AlGa₂Sc₂ [P4/mbm, No. 127] | r2SCAN | interband ε_2 at 3 eV: 12 | interband ε_2 at 5 eV: 12
ordered Rb₀.₈Li₀.₂I [R3̄m, No. 166] | r²SCAN shifted to the HSE06 gap + spin-orbit coupling | refractive index extrapolated to infinite wavelength: 1.75 | electronic dielectric constant: 3.07 | refractive index at a wavelength of 589 nm: 1.79 | zero-frequency electronic birefringence Δn(0): 0.007 | Δn at 589 nm: 0.007 | ν_d: 25
Pt₉Y₂Sr [R3̄m, No. 166] | r2SCAN | plasma energy: 3.60 eV | square root of the mean-square Fermi velocity: 3.63 ×10⁵ m/s | ρ_0λ product: 14.8 ×10⁻¹⁶ Ω m² | plasma frequency along the direction where it is lowest: 2.79 eV | maximum Drude plasma frequency: 3.95 eV | ρλ along the most favorable axis: 12.7 ×10⁻¹⁶ Ω m²
Y2MgGeO6 [R-3] | r²SCAN shifted to the HSE06 gap | refractive index extrapolated to infinite wavelength: 1.94 | electronic dielectric constant: 3.75 | refractive index at a wavelength of 589 nm: 1.96 | zero-frequency electronic birefringence Δn(0): 0.052 | Δn at 589 nm: 0.054 | ν_d: 51